DFT results

an O vacancy with added S near the interface of amorphous SiO2 on amorphous InGaZnO4, 3.3 Å into the amorphous InGaZnO4 from interface 1; HSE06 (remark: one site in one model); net spin magnetic moment in charge state 0 0.00 μ_B; shortest interatomic distance from the S atom to a bonded neighbour, Ga, charge state 0 2.230 angstrom; q_IAO(S), charge state 0 -0.60 e
Al vacancy near the SiO2/polar-Al0.25Ga0.75N interfaces, interface 1 (SiO2 against metal-polar (0001) Al0.25Ga0.75N), 3.1 Å into Al0.25Ga0.75N, bonded to 4 N; HSE06 (remark: one site in one model; the defect moves or rebonds away from this site); net spin magnetic moment in charge state +2 1 μ_B; d_min(N–N) across the vacancy, q = +2 1.21 angstrom; max. Hirshfeld spin per atom (N, q = +2) 0.57 μ_B
O-vacancy center plus extra Cl in the near-interface region of the HfSiO4/Si(001) structure, a-HfSiO4, 0.4 Å from interface 1 = upper Si(001) surface in contact with HfSiO4; HSE06 (remark: one site in one model); net spin magnetic moment in charge state +1 0.00 μ_B; shortest interatomic distance from the Cl atom to a bonded neighbour, Si, charge state +1 2.190 angstrom; q_IAO(Cl), charge state +1 -0.16 e
O vacancy with added S near the amorphous HfO2/amorphous In2O3 interface, at a depth of 6.5 Å in amorphous In2O3 from interface 1; HSE06 (remark: one site in one model); net spin magnetic moment in charge state 0 0.00 μ_B; shortest interatomic distance from the S atom to a bonded neighbour, In, charge state 0 2.488 angstrom; q_IAO(S), charge state 0 -0.40 e
Si dangling bond (backed by three C) with added Cl near the interface of nitrided SiO2 on the polar faces of 4H-SiC, interface 1, nitrided SiO2 against the Si face ((0001)) of 4H-SiC, 0.7 Å into the 4H-SiC; HSE06 (remark: one site in one model); net spin magnetic moment in charge state 0 0.00 μ_B; shortest interatomic distance from the Cl atom to a bonded neighbour, Si, charge state 0 2.048 angstrom; q_IAO(Cl), charge state 0 -0.25 e
O dangling bond (backed by three Hf) with Cl in place of the O near the interface of amorphous HfO2 on monolayer MoS2, at a depth of 2.0 Å in amorphous HfO2 from interface 1; HSE06+D3(BJ) (remark: one site in one model); net spin magnetic moment in charge state 0 0.00 μ_B; shortest interatomic distance from the Cl atom to a bonded neighbour, Hf, charge state 0 2.668 angstrom; q_IAO(Cl), charge state 0 -0.36 e
Zn on Al's site near the interface of amorphous Al2O3 on amorphous InGa3Zn2O8, 1.5 Å into the amorphous Al2O3 from interface 1, at a site bonded to 4 O; HSE06 (remark: one site in one model); net spin magnetic moment in charge state 0 1 μ_B; shortest interatomic distance from the Zn atom to a bonded neighbour, O, charge state 0 1.882 angstrom; q_IAO(Zn), charge state 0 1.56 e; max. Hirshfeld spin per atom (O, q = 0) 0.74 μ_B
a Ge vacancy near the interface of SiO2 on Si0.5Ge0.5(001) strained to Si, 9.1 Å into the Si0.5Ge0.5 from interface 2, at a site bonded to 2 Ge + 2 Si; HSE06 (remark: one site in one model); net spin magnetic moment in charge state +1 1 μ_B; d_min(Ge–Ge) across the vacancy, q = +1 3.39 angstrom; max. Hirshfeld spin per atom (Si, q = +1) 0.44 μ_B
interstitial O near the interface of orthorhombic Hf0.5Zr0.5O2(100) on amorphous SiO2, 1.0 Å into the amorphous SiO2 from interface 2, bonded to 1 O at charge +2, bonded to 1 Hf + 1 Si at charge -2; HSE06 (remark: one site in one model; the defect moves or rebonds away from this site; its depth differs with its charge); net spin magnetic moment in charge state +2 2 μ_B; nearest-neighbour distance of the O atom (O–O), q = +2 1.189 angstrom; q_IAO(O), charge state +2 -0.03 e; max. Hirshfeld spin per atom (O, q = +2) 1.02 μ_B
monolayer phosphorene (free-standing) containing Al_P; HSE06 (remark: such sites, shapes and spins missed their lab check); N_↑ − N_↓ (q = 0) 0.0 μ_B; nearest-neighbour Al–P distance in charge state 0 2.33 angstrom; Bader charge of Al for the defect in charge state 0 2.00 e; N_↑ − N_↓ (q = -1) 1 μ_B; nearest-neighbour Al–P distance in charge state -1 2.37 angstrom; Bader charge of Al for the defect in charge state -1 1.68 e
V_N–O complex near the Si3N4/polar GaN interface, 1.5 Å into amorphous Si3N4 from interface 1 (Ga face, (0001), of GaN); HSE06 (remark: one site in one model; the defect moves or rebonds away from this site); net spin magnetic moment in charge state +1 0.00 μ_B; shortest interatomic distance from the O atom to a bonded neighbour, Si, charge state +1 1.587 angstrom; q_IAO(O), charge state +1 -0.86 e
O vacancy near the interface of orthorhombic HfO2(100) on amorphous Al2O3, distance from interface 1 into o-HfO2: 0.8 Å, site bonded to 1 aluminum and 2 hafnium atoms; HSE06 (remark: one site in one model); net spin magnetic moment in charge state +1 1 μ_B; shortest Al-Hf internuclear distance across the vacancy with the defect in charge state +1 3.09 angstrom; max. Hirshfeld spin per atom (Hf, q = +1) 0.25 μ_B
O vacancy with added S near the amorphous HfO2/amorphous SiO2 interface, at a depth of 1.2 Å in amorphous HfO2 from interface 1; HSE06 (remark: one site in one model); net spin magnetic moment in charge state +3 1 μ_B; shortest interatomic distance from the S atom to a bonded neighbour, O, charge state +3 1.562 angstrom; q_IAO(S), charge state +3 0.53 e; max. Hirshfeld spin per atom (S, q = +3) 0.61 μ_B
an As vacancy with added N near the interface of Al2O3 on As-terminated GaAs(001), 0.7 Å into the GaAs from interface 1, the upper As-terminated (001) face of GaAs against Al2O3; HSE06 (remark: one site in one model); net spin magnetic moment in charge state 0 0.00 μ_B; shortest interatomic distance from the N atom to a bonded neighbour, Al, charge state 0 1.833 angstrom; q_IAO(N), charge state 0 -1.03 e
V_N–O complex near the Si3N4/polar Al0.25Ga0.75N interface, depth 1.4 Å in Al0.25Ga0.75N from interface 1 between metal-polar (0001) Al0.25Ga0.75N and Si3N4; HSE06 (remark: one site in one model); net spin magnetic moment in charge state +1 0.00 μ_B; shortest interatomic distance from the O atom to a bonded neighbour, Ga, charge state +1 1.976 angstrom; q_IAO(O), charge state +1 -0.71 e
N vacancy with added F near the interface of h-BN on monolayer WSe2, 1.9 Å into the h-BN from interface 1; HSE06+D3(BJ) (remark: one site in one model; its depth differs with its charge); net spin magnetic moment in charge state 0 0.00 μ_B; shortest interatomic distance from the F atom to a bonded neighbour, B, charge state 0 1.347 angstrom; q_IAO(F), charge state 0 -0.35 e